* indium, (110) film, thickness of about 10 Å, with substitution of the outermost In by Li: DFT-PBE DOS within ~0.2 eV of EF 0.416 states/eV per atom
* ZrTi2N3 [Immm], (001) surface, 13.8 Å film: DFT (LDA) DOS within ~0.2 eV of EF 0.384 states/eV per atom
* Cu2NiSn [Ama2, No. 40], (100)-oriented surface, slab thickness = 8.6 Å: DFT-PBE DOS within ~0.2 eV of EF 0.507 states/eV per atom
* Ge7C [Cm, No. 8], (010)-oriented surface, slab thickness = 5.7 Å: DFT-PBEsol DOS within ~0.2 eV of EF 0.291 states/eV per atom
* PtCoO2 delafossite, (11-20)-oriented surface, slab thickness = 7.0 Å: PBE+U DOS within ~0.2 eV of EF 0.310 states/eV per atom
* Al [Fm-3m], (110) surface, 8.5 Å film: DFT-PBE DOS within ~0.2 eV of EF 0.538 states/eV per atom
* TiPtSi2 [Pmc21, No. 26]: DFT-PBE DOS within ~0.2 eV of EF 0.599 states/eV per atom
* tetra-auricupride (AuCu), (110)-oriented surface, slab thickness = 4.0 Å: DFT (LDA) DOS within ~0.2 eV of EF 0.333 states/eV per atom
* CoAgCu [I4mm, No. 107], (110)-oriented surface, slab thickness = 5.5 Å: PW91 DOS within ~0.2 eV of EF 0.928 states/eV per atom, spin polarisation of the electronic states near the Fermi level -65.86 %, largest atomic spin magnetic moment 1.797 μ_B
* 1T-TiSe2 [P-3m1], sheet, 2 layers: optB88-vdW DOS within ~0.2 eV of EF 0.259 states/eV per atom
* ZrAgZnC2 [I-4m2]: r2SCAN+D3(BJ)-ATM DOS within ~0.2 eV of EF 0.405 states/eV per atom
* NbW [Cmmm, No. 65], (100)-oriented surface, slab thickness = 9.7 Å: DFT-PBE DOS within ~0.2 eV of EF 1.291 states/eV per atom